Al3P2Sb in I-4m2 (+0.8% biaxial strain in the (001) plane) was studied in PBE+D3, where its cell volume per atom equals 23.5 Å³/atom. Within DFT (PBEsol), tetragonal CsSnP (cesium tin phosphide) in P4/nmm, tetragonal is found to have a cell volume per atom of 37.7 Å³/atom. trigonal AlAsNSc in P3m1, trigonal was studied in PW91, where its directional harmonic mean hole mass ⟨1/m_h*⟩⁻¹ equals 0.306 m_0. Within DFT-LDA, vacancy-ordered double perovskite cesium tellurium iodide (at 0.5 GPa) is found to have a cell volume per atom of 40.5 Å³/atom. Within DFT (PBEsol), Zr2Mo2CN in I-4m2 (on the lattice of Ti2Mo2CN) is found to have a ρλ along the c-axis of 14.61 10⁻¹⁶ Ω m². TiTaNb2C4 in I-4m2 was studied in DFT (PBEsol), where its B_0 equals 316 GPa. Within PET-OMAD-S (machine-learned potential), NaCl-type scandium monosulfide (at 2.5 GPa) is found to have a shear modulus (VRH average) of 61.24 GPa, an aggregate Young's modulus Y (VRH) of 155.9 GPa, a C11 of 294.3 GPa, a C12 of 24.30 GPa, a C44 of 33.76 GPa and a VRH Poisson's ratio of 0.273. tetragonal MgCd2S3 (magnesium cadmium sulfide) in I-4m2, tetragonal was studied in PET-OMAD-S (machine-learned potential), where its cell volume per atom equals 24.0 Å³/atom. Within DFT (PBE), tetragonal osmium dioxide in P4_2/mnm, tetragonal is found to have a DOS within ~0.2 eV of E_F of 0.496 states/eV per atom. purple gold (AuAl2) (at 10 GPa) was studied in DFT (PBEsol), where its DOS within ~0.2 eV of E_F equals 0.293 states/eV per atom, its average v_F equals 10.94 10⁵ m/s, its direction-averaged Drude plasma frequency equals 7.768 eV and its directionally averaged resistivity–mean free path product equals 9.745 10⁻¹⁶ Ω m². Within DFT-LDA, Al3BN2P2 in P-4m2 (remark: doubtful: the gap is so narrow that the bands may be inverted) is found to have a directional harmonic mean hole mass ⟨1/m_h*⟩⁻¹ of 0.415 m_0. Within r2SCAN meta-GGA, B2 BePd in Pm-3m is found to have a B_0 of 187 GPa. rhombohedral germanium carbide in R-3m, rhombohedral (-2.4% biaxial strain in the (0001) plane) was studied in PBE+D3(BJ), where its ΔE vs. the undeformed cell equals 20.94 meV per atom and its mean biaxial stress (tension positive) equals -11.64 GPa. cubic Au-Ga compound AuGa2 in Fm-3m, cubic (+1.5% biaxial strain in the (001) plane) was studied in DFT (PBEsol), where its resistivity–mean free path product in the basal plane equals 9.805 10⁻¹⁶ Ω m², its ρλ along the c-axis equals 10.99 10⁻¹⁶ Ω m² and its mean biaxial stress (tension positive) equals 1.338 GPa. Within PET-MAD-S 1.6 (machine-learned potential), trigonal Al2CNNb4 in P-3m1, trigonal is found to have an E_form of -0.70 eV/atom. Within DFT-LDA, orthorhombic ordered Si0.5Ge0.25Sn0.25 in Pmm2, orthorhombic (+1.5% biaxial strain in the (001) plane) is found to have a cell volume per atom of 23.8 Å³/atom.